According to DFT (r2SCAN), Dy$_3$Ag$_4$Sn$_4$ in Immm, No. 71 (remark: has imaginary modes) has a maximum phonon wavenumber of 193 cm^-1.
At the r2SCAN+U level, Bi$_2$Co$_2$O$_7$ in Fd$\bar{3}$m, No. 227 (remark: has imaginary modes; may be too low, without LO-TO splitting) shows a maximum phonon wavenumber of 640 cm^-1.
According to r2SCAN+U, Mg$_{14}$NiVO$_{16}$ in P4/mmm, No. 123 has a maximum phonon wavenumber of 697 cm^-1, an ω$_{LO}$,max at Γ of 690 cm^-1, a ⟨ω$_{ph}$⟩ of 393 cm^-1, a Debye temperature from the first moment of the phonon density of states of 753 K, a largest gap in the vibrational density of states (VDOS) of 0 cm^-1 and a vibrational zero-point energy of 73.0 meV per atom.
According to DFT (r2SCAN), AgZnPS$_4$ in Pna2$_1$, No. 33 has a maximum phonon wavenumber of 572 cm^-1, an ω$_{LO}$,max at Γ of 572 cm^-1, a ⟨ω$_{ph}$⟩ of 235 cm^-1, a Debye temperature from the first moment of the phonon density of states of 451 K, a largest gap in the vibrational density of states (VDOS) of 88 cm^-1 and a vibrational zero-point energy of 43.7 meV per atom.
According to DFT (r2SCAN), scheelite-type sodium periodate has a maximum phonon wavenumber of 873 cm^-1, an ω$_{LO}$,max at Γ of 873 cm^-1, a ⟨ω$_{ph}$⟩ of 342 cm^-1, a Debye temperature from the first moment of the phonon density of states of 656 K, a largest gap in the vibrational density of states (VDOS) of 414 cm^-1 and a vibrational zero-point energy of 63.6 meV per atom.
At the DFT (r2SCAN) level, CaMgSn in P-62m (remark: may be too low, without LO-TO splitting) shows a maximum phonon wavenumber of 268 cm^-1.
At the DFT (r2SCAN) level, Y2Ti2O5S2 in I4/mmm shows a maximum phonon wavenumber of 1027 cm^-1, an ω$_{LO}$,max at Γ of 1027 cm^-1, a ⟨ω$_{ph}$⟩ of 318 cm^-1, a Debye temperature from the first moment of the phonon density of states of 610 K, a largest gap in the vibrational density of states (VDOS) of 51 cm^-1 and a vibrational zero-point energy of 59.1 meV per atom.
According to r2SCAN+U, Sr$_3$Fe$_2$ZrO$_9$ in P$\bar{3}$m1, No. 164 (remark: has imaginary modes; may be too low, without LO-TO splitting) has a maximum phonon wavenumber of 815 cm^-1.
At the DFT (r2SCAN) level, Mg$_4$CdS$_5$ in I$\bar{4}$m2, No. 119 shows a maximum phonon wavenumber of 422 cm^-1, an ω$_{LO}$,max at Γ of 422 cm^-1, a ⟨ω$_{ph}$⟩ of 233 cm^-1, a Debye temperature from the first moment of the phonon density of states of 448 K, a largest gap in the vibrational density of states (VDOS) of 23 cm^-1 and a vibrational zero-point energy of 43.4 meV per atom.
According to r2SCAN+rVV10, Ba$_3$LaInS$_6$ in R$\bar{3}$c, No. 167 has a maximum phonon wavenumber of 305 cm^-1, a ⟨ω$_{ph}$⟩ of 156 cm^-1, a Debye temperature from the first moment of the phonon density of states of 300 K, a largest gap in the vibrational density of states (VDOS) of 0 cm^-1, a vibrational zero-point energy of 29.1 meV per atom and a specific heat at constant volume at 298 K of 0.302 kJ/(kg K).
According to DFT (r2SCAN), SrSbF5 in P21/c has a maximum phonon wavenumber of 593 cm^-1, an ω$_{LO}$,max at Γ of 593 cm^-1, a ⟨ω$_{ph}$⟩ of 228 cm^-1, a Debye temperature from the first moment of the phonon density of states of 437 K, a largest gap in the vibrational density of states (VDOS) of 22 cm^-1 and a vibrational zero-point energy of 42.4 meV per atom.
At the DFT (r2SCAN) level, La$_2$O$_2$(CO$_3$) (lanthanum oxycarbonate) in C2/c, No. 15 shows a maximum phonon wavenumber of 1568 cm^-1, a ⟨ω$_{ph}$⟩ of 434 cm^-1, a Debye temperature from the first moment of the phonon density of states of 832 K, a largest gap in the vibrational density of states (VDOS) of 330 cm^-1, a vibrational zero-point energy of 80.7 meV per atom and a specific heat at constant volume at 298 K of 0.389 kJ/(kg K).